Simulation summary

- TiNb8 [I4/mmm], Ta substituting for Nb (next to 6 Nb and 2 Ti), 1 in 24: hybrid DFT (HSE06) electronic density of states near the Fermi level (within about 0.4 eV) 1.172 states/eV per atom
- Ca2Pt4AgGa3 [#115]: optB88-vdW electronic density of states near the Fermi level (within about 0.4 eV) 0.369 states/eV per atom
- NbSn2S3Se3 [#156], Cl replacing Se (site 1 of 3), 1 in 12: HSE06+D3(BJ) (remark: doubtful: the average over energy may be far from the value at the Fermi level itself, and can even change the other way) electronic density of states near the Fermi level (within about 0.4 eV) 0.165 states/eV per atom
- Ru4BeSn7 [Cm], close pair: hybrid DFT (HSE06) electronic density of states near the Fermi level (within about 0.4 eV) 0.417 states/eV per atom
- Ba4Au5Ge3 [#8], neutral Ge monovacancy (next to 3 Au and 1 Ge), 36-atom cell: DFT (r2SCAN) electronic density of states near the Fermi level (within about 0.4 eV) 0.360 states/eV per atom
- Y6BiP2Te3 [#2]: hybrid DFT (HSE06) electronic density of states near the Fermi level (within about 0.4 eV) 0.276 states/eV per atom
- Sr5As3 [#193], Ge replacing As, 1 in 12: r2SCAN+D3(BJ)-ATM electronic density of states near the Fermi level (within about 0.4 eV) 0.242 states/eV per atom
- HfNb2N3 [#187]: DFT (PBEsol) electronic density of states near the Fermi level (within about 0.4 eV) 0.284 states/eV per atom
- Ru2IrCuAl4 [#123], Cd replacing Al, 1 in 16: hybrid DFT (HSE06) electronic density of states near the Fermi level (within about 0.4 eV) 0.217 states/eV per atom
- ZrTi4Ir [#12]: hybrid DFT (HSE06) electronic density of states near the Fermi level (within about 0.4 eV) 0.614 states/eV per atom
- ordered Mg3Ga0.5Al0.5 [#123], neutral Al monovacancy, 64-atom cell: DFT (r2SCAN) electronic density of states near the Fermi level (within about 0.4 eV) 0.360 states/eV per atom
- Fe3As [#223], neutral Fe antisite on the As site, 32-atom cell: DFT (r2SCAN) electronic density of states near the Fermi level (within about 0.4 eV) 0.464 states/eV per atom, spin polarisation in the vicinity of the Fermi level -39.00 %, total magnetic moment per cell 67.84 Bohr magnetons, largest local spin magnetic moment μ_spin 2.979 Bohr magnetons
- TiTaNb2C3 [#160]: DFT (r2SCAN) electronic density of states near the Fermi level (within about 0.4 eV) 0.418 states/eV per atom
- PtPd3Ni4 [#139]: DFT (r2SCAN) electronic density of states near the Fermi level (within about 0.4 eV) 1.129 states/eV per atom, spin polarisation in the vicinity of the Fermi level -71.37 %, largest local spin magnetic moment μ_spin 0.964 Bohr magnetons
- ordered TaWSe2.5Te1.5 [#1]: v2-sregTM electronic density of states near the Fermi level (within about 0.4 eV) 0.478 states/eV per atom
- WMnPd14 [#123]: hybrid DFT (HSE06) electronic density of states near the Fermi level (within about 0.4 eV) 0.619 states/eV per atom, spin polarisation in the vicinity of the Fermi level -14.36 %, largest local spin magnetic moment μ_spin 4.451 Bohr magnetons
- NbPd6Zn [#123], neutral Pd monovacancy (next to 4 Nb and 8 Pd), 32-atom cell: r2SCAN+rVV10 electronic density of states near the Fermi level (within about 0.4 eV) 0.444 states/eV per atom
- Sc3Rh2PdGa3 [P31m], neutral Ga-on-Rh antisite, 27-atom cell: vdW-DF3-opt2 electronic density of states near the Fermi level (within about 0.4 eV) 0.616 states/eV per atom
- Zr6N [#12]: HISS electronic density of states near the Fermi level (within about 0.4 eV) 0.494 states/eV per atom
- BaBiO3 [#2]: DFT (LDA) electronic density of states near the Fermi level (within about 0.4 eV) 0.068 states/eV per atom
- Pd3Ni3Ag2Sn4 [P2/m]: DFT (PBEsol) electronic density of states near the Fermi level (within about 0.4 eV) 0.382 states/eV per atom
- Sr3PtIn3Sn2 [#157]: r2SCAN+rVV10 electronic density of states near the Fermi level (within about 0.4 eV) 0.380 states/eV per atom
- Sc2PdAu [#123], Lu replacing Sc, 1 in 16: r2SCAN+SOC electronic density of states near the Fermi level (within about 0.4 eV) 0.663 states/eV per atom
- PdHgRh2O6 [#65]: rMS-RPBEl electronic density of states near the Fermi level (within about 0.4 eV) 0.623 states/eV per atom